Calculated properties

Within harmonic transition-state theory on optB88-vdW//rev-vdW-DF2, the reaction SiH3N(CH3)2* → N(CH3)2* + SiH3* on Si-terminated tetragonal WSi2(112) precovered with 4.0 N(CH3)2 per nm² (slab cell with a surface area of 1.24 nm²) (remark: the same calculation in rev-vdW-DF2 missed its lab check on clean surfaces' barriers; only an estimate, as no saddle converged; may be too fast, as any rise to the separated fragments isn't counted) is found to have a log10(kf/s⁻¹) at 200 °C of -9.6, a log10(kf/s⁻¹) at 300 °C of -6.2, a log10(kf/s⁻¹) at 400 °C of -3.8 and a log10 of the reactive sticking coefficient at 300 °C, neglecting site blocking by the layer of -18.3.